DFT results

1. Ru(0001) surface with a 1/4 ML p(2×2) oxygen adlayer in hcp hollow sites, C atom (in CO; bonded to O, and to Ru of the surface) of the adsorbed product of the step Ru(dmbd)(CO)3 → Ru(dmbd)(CO)2* + CO* (dmbd = 2,3-dimethylbutadiene), coverage 0.99 per nm²: r²SCAN on r²SCAN+rVV10 geometries (remark: the product may have lower forms) Bader charge of C (ground state) 0.94 e, Bader charge of C (with the core hole, counting its charge) 0.26 e, adsorbate's gain of Bader electrons with the core hole (which overstates the charge transfer) 1.11
2. a-InZnO (In:Zn = 1:3), O atom (bonded to 3 In and 1 Zn; 3.10 Å from the defect) at an O vacancy holding two H (charge +2; as one H on metal and a hydroxyl; the missing O was bonded to 1 In and 3 Zn; nearest metals Zn at 1.9 Å, Zn at 1.9 Å, In at 2.4 Å, Zn at 2.5 Å and Zn at 3.0 Å): r²SCAN (remark: such values missed their lab check; a learned potential made the glass) quadrupole coupling C_Q of ¹⁷O -2.33 MHz, field-gradient asymmetry η 0.32
3. non-crystalline SiO2 with 4.1 surface OH groups per square nanometer, TaCl5 adsorbed, 1.45 nm² cell, gas at 10 Pa: transition-state theory on optB88-vdW//r²SCAN+rVV10 (remark: not checked against measurements; one patch of a glass that a learned potential made; the slab has a lower form) log10 of the equilibrium fractional coverage by the intact molecule, ignoring reactions (250 °C) -3.1
4. Si0.5Ge0.5(100)-(2×1), with one F on each dimer atom, etch step F2(g) → 2 F (together on a further Si), with the surface's Ge-Si and Si-F parted (the first reaction of F2 near the Ge-Si back bond of (*Si)GeF3; once the site has reacted with 2 F2), at a site where one Si atom starts bonded to Si at 2.35, Si at 2.37, Si at 2.37, Ge at 2.38 Å, 1.22 nm² cell: RPBE//r²SCAN+rVV10 (remark: not checked against measurements; one random arrangement of the alloy) adsorption energy before reaction (negative if bound) 0.16 eV, reaction energy (from the separated reactants to the product) -5.84 eV
5. C (Fd-3m), Pd on C's site, charge -1, 3 unpaired electrons, no free-carrier scattering: r²SCAN + T-matrix and Boltzmann transport (remark: this method missed its lab check on dopants that give free carriers; leaves out scattering by the defect's spin or reorientation) threshold defect concentration (lowering the lattice thermal conductivity at 300 K by 10%) 1.4e+18 cm⁻³, threshold defect concentration (lowering the lattice thermal conductivity at 300 K by 50%) 2e+19 cm⁻³
6. a-In–Ga–Zn–O with cation ratio In:Ga:Zn = 3:2:1, O atom (bonded to 2 In and 1 Ga; 3.47 Å from the defect) at an O vacancy (charge +2; the missing O was bonded to 3 In and 1 Ga; nearest metals Ga at 2.1 Å, In at 2.3 Å, In at 2.4 Å, In at 2.8 Å and Zn at 2.9 Å): HSE06 on r²SCAN geometries (remark: such values missed their lab check; a learned potential made the glass; includes a lasting rearrangement of the glass) quadrupole coupling C_Q of ¹⁷O 5.96 MHz
7. Sb adatom on free-standing 1L 1H-WS2 with one V_W point defect: r²SCAN+rVV10 (remark: not checked against measurements; assumes that the spin changes freely; leaving the opening costs more) barrier to pass through the sheet from its deepest site 2.51 eV
8. α-GaN, iron at the gallium position, charge +1, 4 unpaired electrons, no free-carrier scattering, 1e20 defects/cm³, averaged over directions: r²SCAN + T-matrix and Boltzmann transport (remark: this method missed its lab check on dopants that give free carriers; the defect's scattering is probably a little low; leaves out scattering by the defect's spin or reorientation; sensitive to a small gap between the defect's levels) reduction of the lattice thermal conductivity at 300 K 44 %, added thermal resistivity at 300 K 3.3 m K/kW
9. fluorinated monoclinic HfO2(-111) surface at a F coverage of 18.3 nm⁻², reaction Hf* + F* + CH3OH(g) → Hf(OCH3)* + HF(g) at a top Hf atom (originally bonded to already come out onto the surface, 6.3 Å from its site, and has 6 F), in a rebuilt form of the surface, 1.31 nm² cell: HSE06-D3(BJ)//r²SCAN+rVV10 (remark: not checked against measurements; includes a rearrangement of the surface; the surface has many rebuilt forms, and lower ones may exist; the surface is metastable, as it has a lower form) reaction energy of the ligand's uptake 0.07 eV
10. gas-phase dissociation GeMe(NH2)2 → Ge(NH2)2 + CH3: PBE0-D3(BJ)//ωB97X-D3(BJ) (remark: not checked against measurements) bond dissociation energy at 0 K 1.10 eV
11. gaseous WClBr, name: bromochlorotungsten: PBE0-D3(BJ)//ωB97X-D3(BJ) (remark: not checked against measurements; a ground state's spin is unsure; the ion may have a lower form) adiabatic electron affinity 1.94 eV, anion vertical detachment energy 2.22 eV
12. amorphous InGaZnO4 (cooled at 3 K/ps), O atom (neighbours In at 2.05 Å (which has 5 O), In at 2.06 Å (4 O), In at 2.17 Å (5 O); 3.0 Å from the defect) at an O vacancy (charge +2; the missing O was bonded to 2 In, 1 Ga and 1 Zn; nearest metals In at 2.4 Å, In at 2.5 Å, Zn at 2.5 Å, Ga at 2.9 Å and Ga at 3.4 Å): LAK with a full core hole on r²SCAN geometries (remark: such values missed their lab check; a learned potential made the glass) shift of the onset of the O K-edge absorption (relative to the same atom without the defect) -0.70 eV, shift of the centroid of the O K-edge absorption (relative to the same atom without the defect) -0.01 eV
13. gas-phase reaction Hf(OEt)4 + H2S → Hf(OEt)3(SH) + EtOH: PBE0-D3(BJ) magnitude of the transition state's imaginary frequency 788 cm-1, S-H distance in the transition state (breaking bond) 1.562 Å, Hf-O distance in the transition state (breaking bond) 2.075 Å, O-H distance in the transition state (forming bond) 1.290 Å, Hf-S distance in the transition state (forming bond) 2.899 Å
14. monoclinic HfO2(010) slab contacted on both sides by TiN(001), with a surplus of 3.7 O atoms nm⁻², O atom (bonded to 1 Ti at 1.92 Å and 3 Hf at 2.19 to 2.43 Å; bonded to the added Ti; 4.2 Å into the monoclinic HfO2(010) from the electrode's outer plane) at Ti on Hf's site (3.2 Å into the monoclinic HfO2(010) from the electrode's outer plane) in a stack: LAK ΔSCF on r²SCAN geometries (remark: atoms' shifts narrowly missed their lab check; one small model of the interface) core-level O 1s binding-energy shift (relative to the same atom without the defect) 0.05 eV
15. (110) face of bare molybdenum, ordered monolayer of the sulfonic acid C8H18O3S (R-SO3H → RSO3* + ½ H2, R = octyl), 3.58 molecules per nm², 1 per cell: optB88-vdW on rev-vdW-DF2 geometries (remark: not checked against measurements; noisy by about 0.05 eV) work function of the uncoated surface 4.85 eV
16. reaction Rh(acac)3* → Rh(CH3C(O)CHC(CH2)O)(acac)2* + H* on Rh(111) precovered with 1.3 acac per nm², 1.57 nm² cell, acac: acetylacetonate: harmonic transition-state theory on rev-vdW-DF2 (remark: this method missed its lab check on clean surfaces' barriers; any barrier to entering the layer is left out; may be too fast, as any rise to the separated fragments isn't counted) log10 of the reaction probability per collision from the gas (300 °C, if the layer doesn't block it) 0.0
17. Si-Si bond oxidation by Cl2 in water (silicon cluster model Si(OH)3-SiH3), 3 further explicit waters, etchant at 1 mol/L, one-step oxidation: ωB97M-V/SMD//B3LYP-D4 (remark: this method missed its lab check; the change with temperature is unreliable) Gibbs energy barrier at 80 °C (largest rise from the reactants or any minimum reached first) 95.6 kJ/mol, log10 of the Eyring rate per bond in s⁻¹ (80 °C, 1 mol/L of etchant) -1.3
18. gas-phase dissociative electron attachment e⁻ + MeSO3H → CH2SO2OH⁻ + H, parent molecule: methanesulfonic acid: ωB97M-V//ωB97X-D3(BJ) (remark: not checked against measurements) thermochemical threshold energy at 0 K 2.07 eV
19. amorphous In-Ga-Zn oxide (In:Ga:Zn = 1:3:2), Ga atom (bonded to 4 O; 3.55 Å from the defect) at interstitial H (charge -1; as H on metal; nearest metals Zn at 1.9 Å, In at 1.9 Å, Ga at 2.6 Å, In at 2.8 Å and Zn at 2.8 Å): r²SCAN (remark: not checked against measurements; a learned potential made the glass; usually not the lowest form at this charge; includes a lasting rearrangement of the glass; without the cell's charged background, about 0.2 eV higher per unit of positive charge; with the core hole its sign may differ) initial-state Ga 1s binding-energy shift (relative to its element's mean in the defect-free film) 0.35 eV, initial-state Ga 1s binding-energy shift (relative to the same atom without the defect) -0.07 eV
20. gas-phase reaction [Bi(OMe)3]2 → 2 Bi(OMe)3: r²SCAN-D4//PBE0-D3(BJ) (remark: not checked against measurements) dissociation enthalpy at 298 K 81.9 kJ/mol
21. dissociation of adsorbed SiI4 into SiI3* and I* on Si-terminated NbSi2(10-12): optB88-vdW//rev-vdW-DF2 (remark: not checked against measurements) reaction energy (each species adsorbed separately) -1.58 eV
22. displacement of 2 H2O from aqueous [Ga(H2O)6]³⁺ by one C2H8N2 to form [Ga(C2H8N2)(H2O)4]³⁺, ligand, in any protonation state: ethylenediamine: LC-ωPBE-D3(BJ)/SMD//B3LYP-D4 with no outer waters (remark: the same calculation in ωB97M-V/SMD missed its lab check; the method's mean absolute error on like measurements is 8.8 log units) log10 of the binding constant at 25 °C 20.5
23. hydroxylated α-Al2O3(0001), with 15.3 bridging OH per nm², band of the Mo-F stretch of F bonded to Mo (mixed with the bend of OH bonded to two Al; the lower in wavenumber of 2 such; one mode per cell) at the reacting site before the step O-H* + O-MoF5* → (O)2MoF4* + HF (earlier: MoF6 binds at O-H and loses F as HF), 1.4 nm² cell: rev-vdW-DF2 mean length of the stretching bonds 1.905 Å
24. a-InGaO (In:Ga = 1:2), Ga atom (neighbours O at 1.88, 1.90, 1.94, 1.97 and 2.19 Å; nearest metal In at 3.12 Å; 3.05 Å from the defect) at an O vacancy holding two H (charge +1; as two H on metals; the missing O was bonded to 1 In and 2 Ga; nearest metals Ga at 1.8 Å, In at 2.4 Å, In at 3.1 Å, Ga at 3.3 Å and Ga at 3.4 Å): r²SCAN (remark: a learned potential made the glass; this method's Ga and In couplings were 30 to 70% too small in two measured radicals; the isotropic part lacks core polarization; this form is never the stable one in HSE06) isotropic ⁶⁹Ga hyperfine coupling -19.9 MHz, principal ⁶⁹Ga hyperfine value (smallest in size) -16.6 MHz, principal ⁶⁹Ga hyperfine value (middle in size) -20.9 MHz, principal ⁶⁹Ga hyperfine value (largest in size) -22.4 MHz